{"formula": "NH3(a) + I(a) → NH2(a) + HI(a) step at the silicon-terminated (011) plane of IrSi (indexed with b < a < c)", "xc": "optB88-vdW//rev-vdW-DF2", "remark": "not checked against measurements", "reaction energy (each species adsorbed separately) [eV]": 1.29}